First-principles data

Calculations on Cu3Sn (space group P6_3/mmc, no. 194) (shear strain of +4.5% between the [0001] and [11-20] directions) with PET-OMat-S (machine-learned potential) yield an E(ε) − E(0) of 4.693 meV/atom and a shear stress of 2.318 GPa.

Calculations on InGaAl8As4P6 (space group Pm, no. 6) (+1.5% biaxial strain parallel to (001), zero out-of-plane strain) with GW (G0W0 from PBEsol) yield a calculated minimum direct band gap of 1.972 eV.